Simulation summary

AgTeCl3F3 in Fmm2, #42 | DFT-PBEsol | V/N 25.0 Å³/atom
Ag2CdSiSSe3(010) surface in Cm, #8, 12.2 Å thick layer | DFT (r2SCAN) | CBM depth below vacuum 4.47 eV